Sn2SbSe (P4mm, no. 99) was studied in r2SCAN+rVV10, where its spectral width of the hyperbolic regime equals 0.00 eV and its interband ε2 averaged over 800–2500 nm equals 29.
SrNiIn (C2/m, no. 12) was studied in r2SCAN meta-GGA, where its spectral width of the hyperbolic regime equals 0.00 eV and its interband ε2 averaged over 800–2500 nm equals 33.
Ni3Si (P63/mmc) was studied in r2SCAN meta-GGA, where its spectral width of the hyperbolic regime equals 0.00 eV and its interband ε2 averaged over 800–2500 nm equals 38.
Y2Ir3ZnGe4 (P-4m2) was studied in r2SCAN meta-GGA, where its spectral width of the hyperbolic regime equals 0.00 eV and its interband ε2 averaged over 800–2500 nm equals 37.
Y4NiSn8 (Pmm2, no. 25) was studied in r2SCAN meta-GGA, where its spectral width of the hyperbolic regime equals 0.00 eV and its interband ε2 averaged over 800–2500 nm equals 37.
La2IrZn7 (P-4m2, no. 115) was studied in r2SCAN meta-GGA, where its spectral width of the hyperbolic regime equals 0.00 eV and its interband ε2 averaged over 800–2500 nm equals 50.
Within r2SCAN meta-GGA, Sr2RhPd3Ge4 (P-4m2, no. 115) is found to have a spectral width of the hyperbolic regime of 0.00 eV and an interband ε2 averaged over 800–2500 nm of 35.
Within r2SCAN meta-GGA, MgAg3ZnAl (Cmcm, no. 63) is found to have a spectral width of the hyperbolic regime of 0.00 eV and an interband ε2 averaged over 800–2500 nm of 19.
Within r2SCAN meta-GGA, ZrTaPd14 (P4/mmm, no. 123) is found to have a spectral width of the hyperbolic regime of 0.00 eV and an interband ε2 averaged over 800–2500 nm of 34.
Within r2SCAN meta-GGA, Ni2PtGe (Cmcm, no. 63) is found to have a spectral width of the hyperbolic regime of 0.00 eV and an interband ε2 averaged over 800–2500 nm of 37.
Within r2SCAN meta-GGA, SrCu3Ge (P4/nmm, no. 129) is found to have a spectral width of the hyperbolic regime of 0.00 eV and an interband ε2 averaged over 800–2500 nm of 20.
Within r2SCAN meta-GGA, BaAuZn (Immm, no. 71) is found to have a spectral width of the hyperbolic regime of 0.00 eV and an interband ε2 averaged over 800–2500 nm of 28.